First-principles data

Na2TlMoF6 (P21/c) / r2SCAN+U shifted to the HSE06 gap / E_onset (direct absorption, α = 1/μm): 3.57 eV / calculated absorption edge offset above Eg: 0.38 eV / E_onset (direct absorption, α = 10/μm): 5.47 eV / direct-transition absorption coefficient α(589 nm): 0.00 per μm / η_max of an ideal 0.5 μm thick solar cell (direct transitions only): 1.0 %
CeThO4 (P4/mmm) / r2SCAN shifted to the HSE06 gap / E_onset (direct absorption, α = 1/μm): 3.61 eV / calculated absorption edge offset above Eg: 0.36 eV / E_onset (direct absorption, α = 10/μm): 3.73 eV / direct-transition absorption coefficient α(589 nm): 0.00 per μm / η_max of an ideal 0.5 μm thick solar cell (direct transitions only): 1.0 %
YBiO3 (C2/m) / r2SCAN shifted to the HSE06 gap / E_onset (direct absorption, α = 1/μm): 3.94 eV / calculated absorption edge offset above Eg: 0.63 eV / E_onset (direct absorption, α = 10/μm): 4.05 eV / direct-transition absorption coefficient α(589 nm): 0.00 per μm / η_max of an ideal 0.5 μm thick solar cell (direct transitions only): 0.0 %
Li6CuB4O10 (P-1) / r2SCAN shifted to the HSE06 gap / E_onset (direct absorption, α = 1/μm): 5.30 eV / calculated absorption edge offset above Eg: 1.33 eV / E_onset (direct absorption, α = 10/μm): 5.74 eV / direct-transition absorption coefficient α(589 nm): 0.00 per μm / η_max of an ideal 0.5 μm thick solar cell (direct transitions only): 0.0 %
K2CdGeSe4 (I-42m) / r2SCAN+rVV10 shifted to the HSE06 gap / E_onset (direct absorption, α = 1/μm): 3.24 eV / calculated absorption edge offset above Eg: 0.58 eV / E_onset (direct absorption, α = 10/μm): 3.47 eV / direct-transition absorption coefficient α(589 nm): 0.00 per μm / η_max of an ideal 0.5 μm thick solar cell (direct transitions only): 2.7 %
Rb3NpO4(OH)2·3H2O (C2/c) / r2SCAN shifted to the HSE06 gap / E_onset (direct absorption, α = 1/μm): 4.66 eV / calculated absorption edge offset above Eg: 0.83 eV / E_onset (direct absorption, α = 10/μm): 4.85 eV / direct-transition absorption coefficient α(589 nm): 0.00 per μm / η_max of an ideal 0.5 μm thick solar cell (direct transitions only): 0.0 %
C8H8Br2F2 (P21/c) / r2SCAN+rVV10 shifted to the HSE06 gap / E_onset (direct absorption, α = 1/μm): 6.41 eV / calculated absorption edge offset above Eg: 0.27 eV / E_onset (direct absorption, α = 10/μm): 6.89 eV / direct-transition absorption coefficient α(589 nm): 0.00 per μm / η_max of an ideal 0.5 μm thick solar cell (direct transitions only): 0.0 %
RbLiBeF4 (P63) / r2SCAN shifted to the HSE06 gap / E_onset (direct absorption, α = 1/μm): 9.63 eV / calculated absorption edge offset above Eg: 0.44 eV / E_onset (direct absorption, α = 10/μm): 10.29 eV / direct-transition absorption coefficient α(589 nm): 0.00 per μm / η_max of an ideal 0.5 μm thick solar cell (direct transitions only): 0.0 %